Calculated properties

PICl6 [P-421m] by HSE06+D3 => atomic volume 33.0 Å^3/atom
AlAsSiS [P3m1], +1% equibiaxial strain in (0001), other strain components zero by LAK => computed energy gap 1.82 eV
ordered Mg0.5Cd0.5Te [P-4m2] by LMBJ => computed E_g (direct) 2.456 eV
CaLiP [P63/mmc] by PBEsol+SOC => CBM effective mass 0.49 mₑ
BePb3S4 [I-42m] by B3LYP => computed energy gap 1.28 eV
ScRhSnAl4 [P4/mmm], biaxially strained by +1% in the (100) plane by HISS => computed energy gap 0.00 eV
Fe6Ga2N [P4/mmm], +0.8% biaxial strain in the (001) plane by PBEsol => out-of-plane strain ε_⊥ for the (001) orientation -1.190 %
C22H8S6 [P-1], at a pressure of 1 GPa by LDA (remark: doubtful) => CBM effective mass 8.30 mₑ